Simulation summary

Calculations on the (100) surface of Mn2CrCGe [I4/mcm] (10.4 Å film) with HSE03 (remark: doubtful: it includes the strain energy of another functional's geometry) yield a surface energy of 1.2 J/m².
Calculations on a (010) slab of Ta$_{5}$Cr [Cmmm, no. 65] (13.6 Å slab) with SevenNet-l3i5 (machine-learned potential) yield a surface energy of 2.3 J/m².
Calculations on a (110) slab of ordered PbSe$_{0.5}$Te$_{0.5}$ [Pmn2$_{1}$, no. 31] (12.6 Å slab) with DFT-LDA (remark: doubtful: it includes the strain energy of another functional's geometry) yield a surface energy of 0.5 J/m².
With TM, we obtain for a (001) slab of Ti$_{2}$Ge [I4/mmm, no. 139] (7.1 Å slab) (remark: doubtful: it includes the strain energy of another functional's geometry) a surface energy of 1.9 J/m².
Calculations on a (010) slab of Cs$_{2}$PdS$_{2}$ [Immm, no. 71] (18.4 Å slab) with r2SCAN meta-GGA yield a surface energy of 0.5 J/m².
Calculations on a (11-20) slab of Ir$_{2}$CoPt [R3m, no. 160] (8.1 Å slab) with r2SCAN meta-GGA (remark: doubtful) yield a surface energy of 2.6 J/m².
With r2SCAN meta-GGA, we obtain for a (110) slab of NbMo$_{2}$ [I4/mmm, no. 139] (11.2 Å slab) a surface energy of 2.9 J/m².
Calculations on a (11-20) slab of ordered In$_{0.25}$Al$_{0.75}$P$_{0.5}$Sb$_{0.5}$ [P3m1, no. 156] (8.3 Å slab) with r2SCAN meta-GGA yield a surface energy of 0.6 J/m².
With r2SCAN meta-GGA, we obtain for a (11-20) slab of In$_{3}$Te [R-3m, no. 166] (4.1 Å slab) a surface energy of 0.3 J/m².
With BEEF-vdW, we obtain for a (110) slab of Ba$_{2}$SrMg [P4mm, no. 99] (6.0 Å slab) (remark: doubtful: it includes the strain energy of another functional's geometry) a surface energy of 0.4 J/m².
Calculations on a (0001) slab of americium trichloride [P6$_{3}$/m, no. 176] (8.2 Å slab) with PBEsol+SOC yield a surface energy of 0.3 J/m².
Calculations on a (10-11) slab of TaCo$_{6}$Si$_{6}$ [P6/mmm, no. 191] (10.9 Å slab) with DFT (PBEsol) yield a surface energy of 2.4 J/m².
Calculations on a (11-20) slab of ordered YCuGe$_{0.5}$Sn$_{0.5}$ [P3m1, no. 156] (6.5 Å slab) with r2SCAN+SOC (remark: doubtful: it includes the strain energy of another functional's geometry) yield a surface energy of 1.5 J/m².
With r2SCAN+SOC, we obtain for the (11-20) surface of Ta4SnC2As [P-6m2] (8.1 Å film) (remark: doubtful: it includes the strain energy of another functional's geometry) a surface energy of 2.2 J/m².
With r2SCAN meta-GGA, we obtain for the (100) surface of YScInN3 [P4/nmm] (6.6 Å film) a surface energy of 2.0 J/m².
With PET-OMat-S (machine-learned potential), we obtain for a (101) slab of CaCu$_{4}$Zn$_{2}$ [I4/mmm, no. 139] (11.7 Å slab) a surface energy of 1.2 J/m².
With r2SCAN+SOC, we obtain for the (11-20) surface of KZrTe2 [R3m] (8.1 Å film) (remark: doubtful: it includes the strain energy of another functional's geometry) a surface energy of 0.3 J/m².
Calculations on a (010) slab of IrRhAl$_{4}$ [C2/m, no. 12] (7.1 Å slab) with r2SCAN+SOC (remark: doubtful: it includes the strain energy of another functional's geometry) yield a surface energy of 2.3 J/m².
With HSE06 hybrid DFT, we obtain for a (311) slab of L12 Pt$_{3}$In [Pm-3m, no. 221] (3.6 Å slab) (remark: doubtful: it includes the strain energy of another functional's geometry) a surface energy of 1.6 J/m².
Calculations on a (001) slab of Au$_{3}$Sn$_{2}$Ge$_{2}$ [C2/m, no. 12] (12.5 Å slab) with AM05 (remark: doubtful: it includes the strain energy of another functional's geometry) yield a surface energy of 0.8 J/m².
Calculations on a (100) slab of SrIn$_{8}$ [I4/mmm, no. 139] (19.6 Å slab) with r2SCAN meta-GGA (remark: doubtful: the cells may differ in a second way, such as a distortion that only some of them made, so their differences needn't come from the stated change) yield a surface energy of 0.3 J/m².
Calculations on a (10-10) slab of TaAu$_{5}$ [P-62m, no. 189] (4.3 Å slab) with optB88-vdW (remark: doubtful: it includes the strain energy of another functional's geometry) yield a surface energy of 1.6 J/m².
Calculations on the (110) surface of Au4Si [I-42m] (8.0 Å film) with HSEsol (remark: doubtful: it includes the strain energy of another functional's geometry) yield a surface energy of 1.0 J/m².
Calculations on a (001) slab of Ti$_{5}$Co$_{6}$Cu [Immm, no. 71] (18.1 Å slab) with r2SCAN meta-GGA yield a surface energy of 2.3 J/m².